DFT results

* SiC (#186), substitutional Al on the Si site at the (4,4) quadruple Shockley stacking fault on the (0001) plane, 4H host, Zhdanov sequence running toward the Si-terminated surface, -1 charge state, energy zero at its bulk hexagonal site on the polar SF's lower-energy side: r²SCAN (VASP) (remark: not checked against measurements; uncertain by about 0.01 eV from the potential step across the fault) E_site (hexagonal stacking, 0.9 Å from the fault midplane toward the anion face) 0.131 eV, site energy at 1.6 Å from the fault center toward the cation face (cubic stacking) 0.143 eV, E_site (cubic stacking, 3.5 Å from the fault midplane toward the anion face) 0.197 eV, site energy at 4.1 Å from the fault center toward the cation face (cubic stacking) 0.139 eV, E_site (cubic stacking, 13.5 Å from the fault midplane toward the anion face) 0.259 eV
* gaseous ReH2, name: rhenium dihydride: ωB97M-V without VV10//ωB97X-D3(BJ) (remark: not checked against measurements; a ground state's spin is unsure) average static electronic dipole polarizability 7.00 Å³
* Pd grown pseudomorphically on Pt(100): r²SCAN+rVV10 (remark: this method missed its lab check on wetting; this method wrongly makes the bulk metal magnetic) ΔE per atom for adding monolayer 1 from unstrained bulk metal (< 0 for wetting) -0.20 eV, film growth energy per atom for monolayer 2, referenced to the relaxed bulk metal -0.01 eV, film growth energy per atom for monolayer 3, referenced to the relaxed bulk metal 0.01 eV, change in surface energy on adding the first monolayer, relative to the bulk metal -0.42 J/m2
* wurtzite-type AlN with yttrium substituted on 41.7% of the cation sites, zero stress, one Al28Y20N48 special quasirandom structure (SQS), single-domain: r²SCAN+rVV10 (remark: this method missed its lab check) piezoelectric strain coefficient d33 25.9 pm/V, piezoelectric strain coefficient d31 -11.2 pm/V, piezoelectric strain coefficient d15 -5.9 pm/V, substrate-clamped piezoelectric response d33,f along c 11.87 pm/V